DFT results

Compound; Symmetry; System; Method; Remark; Result
Ba2CN2Cl2; #12; -; HSE06; -; effective mass of electrons 0.48 m₀
BaS2; #71; -; WC; -; enthalpy of formation -1.60 eV per atom
Sr2CaSbBr2Cl; #123; -; r2SCAN; -; "orientationally averaged electronic relative permittivity ε_r,∞ 4.224; n_avg (long-wavelength limit, mean over directions) 2.055"
Ta2Si; #140; +2.4% uniaxial strain along [100]; LDA; -; lowest zone-centre optic mode frequency (negative when imaginary) 104.5 1/cm
SrB2C2; #140; -; PET-OMAD-S (machine-learned potential); -; V/N 11.6 Å3/atom
Hf2Ta2Al3; #191; -; mBEEF; -; computed VBM–CBM gap 0.00 eV
BaIrCuZn; #160; -; MACE-MPA-0 (machine-learned potential); -; bulk modulus 63 GPa
TeS2; #5; +4.5% shear strain between [001] and [010]; r²SCAN+D3(BJ); doubtful: it relaxed to a cell whose proportions differ from the given one's by over 8%; "total energy per atom referenced to zero strain 3.937 meV per atom; stress in shear 1.026 GPa"
VMnAl2; F-43m; -3% uniaxial strain along [110], other dimensions held; PET-OMat-S (machine-learned potential); -; "total energy per atom referenced to zero strain 9.241 meV per atom; axial stress under uniaxial loading (tensile positive) -7.977 GPa"
SiGe; #156; +1.5% biaxial strain in the (0001) plane; PBEsol; -; "total energy per atom referenced to zero strain 5.736 meV per atom; average in-plane stress (σ_xx + σ_yy)/2 (tensile > 0) 2.804 GPa"
BeLiVO4; #82; -; optB88-vdW; -; computed minimum vertical band gap 3.547 eV
H2InI3Br2; #1; -; r²SCAN+D3(BJ); -; "highest phonon frequency at q = 0 for the cell used in the calculation 2086 1/cm; enthalpy of mixing ΔH_mix from the P1 end members H2InI5 and H2InBr5 7.996 meV per atom"